Task: estimate the r2SCAN + Landauer transport result for H at the Σ5 CSL twist boundary on the (001) plane of fcc Cu (interstitial dopant, areal concentration 3.13×10¹⁸ m⁻²) (remark: this method missed its lab check on pure metals' clean boundaries; may not be converged).
Answer: change in specific resistance relative to the clean grain boundary 0.079 fΩ m²